Computed values

transition-state theory on r2SCAN+rVV10 (no better than guessing on published processes) gives the initial uptake of MoOCl4 with no inhibitor on Si(100)-(2×1), with one NH2 and one H on each dimer, and every NH2 on the same side of the row versus amorphous SiO2 with 4.1 OH per nm² (precursor supplied at 10 Pa) (remark: this method missed its lab check on sticking probabilities; first steps on ideal surfaces, not a film's selectivity; one patch of a glass that a learned potential made; the slab has a lower form; this approach missed its lab check on selectivity) a decadic logarithm of the uptake rate on nitrided Si divided by that on SiO₂ at 250 °C of 1.2, a decadic logarithm of the uptake rate on nitrided Si divided by that on SiO₂ at 400 °C of 1.6 and a decadic logarithm of the uptake rate on nitrided Si divided by that on SiO₂ at 550 °C of 1.8.